Simulation summary

conversion of adsorbed CH2CHCHCH and adsorbed oxygen into adsorbed CH2CHCHC and adsorbed OH on Ru(10-11) by RPBE//rev-vdW-DF2 -> activation barrier with respect to the separately adsorbed reactants 1.06 eV
net ALD cycle MoF5 (g) + 5/3 (CH3)3CNH2 (g) → Mo (s) + 5/3 CH3C(CH2)CH3 (g) + 5/6 N2 (g) + 5 HF (g) by CCSD(T) with measured sublimation enthalpies -> ΔH_r at 298 K 0.75 eV
gas-phase reaction BH2I → BI + H2 by PBE0-D3(BJ) -> imaginary-mode wavenumber at the first-order saddle point, sign dropped 827 1/cm, shortest B-H distance in the transition state (breaking bond) 1.305 Å, longest B-H distance in the transition state (breaking bond) 1.525 Å, r‡(H–H), forming bond 0.944 angstrom
H-containing amorphous SiBCN (8 at.% H, simulated as Si28B24N54C8H10), reaction Si-C + H2 → Si-H + H-C of one molecule with one Si-C bond, after the molecule has cleaved one typical 1.96 Å bond between the attacked Si center with 3 N and 1 C ligands and a leaving C connected to 1 B and 3 Si at 80, 108 and 134 degrees to that bond by r²SCAN+rVV10 (remark: the glass is a bond-switching model; other bonds change too) -> Bader effective charge of the Si being attacked 3.00 e, QTAIM charge of the leaving C atom -2.16 e, Bader charge on the attacking H atom of the molecule -0.70 e, transferred-H Bader charge 0.08 e
CH3Cl/Co(0001) by rev-vdW-DF2 -> minimum adsorbate–surface Cl–Co distance 2.41 angstrom, maximum C–H bond distance in the adsorbate 1.10 angstrom, C-Cl bond length of the adsorbed species 1.82 angstrom
freestanding (010)-oriented monoclinic ZrO2 (P21/c) thin film with a thickness of 6 cation layers, 1 HF adsorbed on each surface per 27 Å² cell by HSE06 on r²SCAN+rVV10 geometries (remark: not checked against measurements; sensitive to the arrangement of H) -> magnitude of the vacuum-level offset between the two faces 0.00 eV, change in ionization potential relative to the bare film (from the bulk VBM, averaged over both surfaces) -0.24 eV
a regular Al-O bond near the interface of Al2O3 on As-terminated In0.5Ga0.5As(001), 1.0 Å into the amorphous Al2O3 from interface 1, the upper As-terminated (001) face of In0.5Ga0.5As against Al2O3, total charge 0, reaction: Al-O + H2 → Al-H + H-O by HSE06 hybrid DFT (remark: one path at one site in one model; the bonds that change differ from those named; not checked against measurements) -> energy of the initial state with respect to the neutral site plus free H2 0.17 eV, saddle-point energy relative to the neutral site and H2 at infinite separation 2.25 eV, final-state energy, E_FS, with the bare neutral site and H2 in the gas phase as the energy zero 2.02 eV
(10-10)-oriented β-Si3N4 with 4.5 NH2 and 4.5 NH surface species per nm², band of the bend of NH bonded to two Si (mixed with the antisymmetric Si-N stretch of NH bonded to two Si; 6 modes per cell), simulation cell of 1.3 nm² by r²SCAN+rVV10 (remark: such values missed their lab check in r2SCAN+rVV10) -> intensity-weighted band centre (harmonic) 1169 1/cm, harmonic freq. (deuterated, H → D) 975 1/cm
zinc-blende GeSi (F-43m), W on Ge's site, ordered model, neutral, 2 unpaired electrons, 1e20 defects/cm³ by PBEsol (partly with r²SCAN force constants) + T-matrix and Boltzmann transport (remark: the same calculation in r2SCAN missed its lab check; leaves out scattering by the defect's spin or reorientation; from a small supercell, whose images affect the defect strongly; the real, disordered material conducts heat much less well) -> lattice thermal conductivity (LTC) at T = 200 K 50.8 W/m·K, lattice thermal conductivity (LTC) at T = 400 K 29.9 W/m·K, lattice thermal conductivity (LTC) at T = 600 K 22.2 W/m·K
amorphous In-Ga-Zn oxide (In:Ga:Zn = 3:1:2), O atom (bonded to 2 In and 2 Zn at 1.98 to 2.17 Å), defect-free, quenched sample 3 by HSE06 on r²SCAN geometries (remark: such values missed their lab check; a learned potential made the glass) -> ¹⁷O C_Q -2.88 MHz
cubic AlAs, vacant As site (Va_As), charge-state-specific ground-state geometry by HSE06 hybrid DFT (remark: not checked against measurements) -> lowest principal value of the elastic dipole tensor for q = -1, E_F = E_VBM (positive = expansive) -16.7 eV, middle eigenvalue of the elastic dipole tensor, charge state -1, E_F at the valence band maximum (positive for lattice expansion) -16.7 eV, largest principal value of the elastic dipole tensor in charge state -1 with the Fermi level at the VBM (positive for lattice expansion) -2.5 eV
gaseous ScCl3(NCMe)⁺, doublet, cation of: (acetonitrile)trichloroscandium by ωB97X-D3(BJ) -> ∠(Cl–Sc–N)_max 115 °